First-principles data

According to PBEsol on rescaled r²SCAN geometries, a freestanding (001) thin film (t = 1.78 nm) of orthorhombic titanium disilicide in Cmcm, No. 63 (10-atomic-layer-thick film) has a density of states at the Fermi level of 0.217 states/(eV atom). At the LDA on PBEsol geometries level, randomly placed Sb atoms on Si sites in NiSi in Pnma (3.1 per 100 lattice sites, or 6% of the Si sites) shows a density of states at the Fermi level of 0.29 states/(eV atom). According to LDA on PBEsol geometries, a random distribution of Ru on the Ni sublattice of cubic nickel monoaluminide in Pm-3m, No. 221 (11.8 defects per 100 lattice sites, i.e. 24% of the Ni sublattice) has a density of states at the Fermi level of 0.44 states/(eV atom). According to RPBE on rescaled r²SCAN geometries, a free-standing 0.77 nm diameter [100] nanowire of Pt2Si in I4/mmm (12 atoms per repeat, as Pt8Si4) has a density of states at the Fermi level of 0.699 states/(eV atom).